HSE06 on r2SCAN geometries gives an O atom (bonded to 1 In, 1 Ga and 2 Zn; 2.87 Å from the defect) at an O vacancy (charge +2; the missing O was bonded to 1 In, 1 Ga and 2 Zn; nearest metals In at 2.3 Å, Zn at 2.4 Å, Zn at 2.5 Å, Ga at 2.8 Å and Zn at 3.4 Å) in InGaZnO4 in a low-density amorphous state at 5.24 g/cm³ (remark: such values missed their lab check; a learned potential made the glass) a C_Q (e²qQ/h) of ¹⁷O of 3.37 MHz.